DFT results

The complex of two manganese atoms replacing two molybdenum atoms in molybdenum (Mo) (Im-3m, no. 229) (108-atom host supercell) was studied in r²SCAN, where its Mn-Mn distance (in the most stable configuration found) equals 2.78 Å.